Simulation summary

When Ag3AmS3 (R-3) is calculated with r²SCAN, the electrons per atom (filled shells, Ag 4d) is 9.8, the band centre from the Fermi level (filled shells, Ag 4d) is -3.96 eV, the electrons per atom (filled shells, Am 6d) is 2.0, the electrons per atom (filled shells, Am 5f) is 6.5, the band centre from the Fermi level (filled shells, Am 5f) is -0.70 eV and the electrons per atom (filled shells, S 3p) is 4.7.